Task: estimate the r2SCAN result for ZrPdSi in #62.
Answer: mean atomic volume 16.4 Å^3/atom

Q: What does r2SCAN give for GaSn2TaO6 in R3?
A: The mean atomic volume is 16.6 Å^3/atom.

Task: estimate the PBEsol result for Ir6BeZnGa4 in #99.
Answer: mean atomic volume 13.2 Å^3/atom

Task: estimate the r2SCAN result for Zr3Ti2Si3 in #193.
Answer: mean atomic volume 17.5 Å^3/atom

Q: What does HSE06 give for MgMnO3 in #12?
A: The mean atomic volume is 10.4 Å^3/atom.

Task: estimate the r2SCAN result for LaAg13Al12O26 in P-1.
Answer: mean atomic volume 11.5 Å^3/atom

Task: estimate the r2SCAN result for TlBa2IrNb2O9 in #166.
Answer: mean atomic volume 14.7 Å^3/atom

Q: What does r2SCAN give for CdZrO3 in #62?
A: The mean atomic volume is 12.6 Å^3/atom.

Task: estimate the PBEsol result for CaY3CuAu3Si4 in #194.
Answer: mean atomic volume 19.8 Å^3/atom

Task: estimate the r2SCAN result for Sc6Nb2C7 in Fm-3m.
Answer: mean atomic volume 12.9 Å^3/atom

Q: What does revTPSS give for Y2Ir2Zn in Immm?
A: The mean atomic volume is 19.6 Å^3/atom.

Q: What does r2SCAN give for Ho3Pt2 in #12?
A: The mean atomic volume is 23.9 Å^3/atom.

Task: estimate the r2SCAN result for Rb6OCl4 in #167.
Answer: mean atomic volume 33.2 Å^3/atom

Q: What does r2SCAN+rVV10 give for BiSn2Te4 in #166?
A: The mean atomic volume is 33.0 Å^3/atom.

Task: estimate the r2SCAN result for AgNb2O6 in #60.
Answer: mean atomic volume 12.4 Å^3/atom

Q: What does r2SCAN give for Ti3Mo3Re in #62?
A: The mean atomic volume is 15.5 Å^3/atom.

Task: estimate the r2SCAN result for Ba2ZnGa in #11.
Answer: mean atomic volume 34.4 Å^3/atom

Q: What does r2SCAN give for Ba2PdC4 in #139?
A: The mean atomic volume is 22.4 Å^3/atom.

Q: What does r2SCAN+rVV10 give for CH3NH3TlGe2Cl6 in #1?
A: The mean atomic volume is 18.7 Å^3/atom.

Q: What does revTPSS give for Cu2RuBr5 in #8?
A: The mean atomic volume is 24.4 Å^3/atom.

Q: What does r2SCAN give for Pd3PtGa2Al3 in #160?
A: The mean atomic volume is 15.3 Å^3/atom.

Q: What does r2SCAN+rVV10 give for K4SnSe4 in P-43n?
A: The mean atomic volume is 33.7 Å^3/atom.

Task: estimate the r2SCAN+rVV10 result for Ge9Te2 in #115.
Answer: mean atomic volume 25.5 Å^3/atom

Q: What does r2SCAN give for BaPt5Si in #123?
A: The mean atomic volume is 18.0 Å^3/atom.

Task: estimate the r2SCAN+rVV10 result for CsCuHg2Si2Te6 in #2.
Answer: mean atomic volume 34.2 Å^3/atom

Task: estimate the r2SCAN+rVV10 result for RbLa2O2 in #139.
Answer: mean atomic volume 36.3 Å^3/atom

Q: What does r2SCAN give for Yb4ZrN4 in P2/m?
A: The mean atomic volume is 15.2 Å^3/atom.

Q: What does r2SCAN give for CsSc6Ir5PtAl2Te2 in #115?
A: The mean atomic volume is 21.2 Å^3/atom.

Q: What does r2SCAN+rVV10 give for HfTiGe2AsTe in #129?
A: The mean atomic volume is 19.5 Å^3/atom.

Task: estimate the r2SCAN result for Ni6Pd5Ge6 in #38.
Answer: mean atomic volume 13.8 Å^3/atom

Q: What does r2SCAN give for Ni3SnN in #221?
A: The mean atomic volume is 11.6 Å^3/atom.

Q: What does r2SCAN give for Zn in P63/mmc?
A: The mean atomic volume is 14.7 Å^3/atom.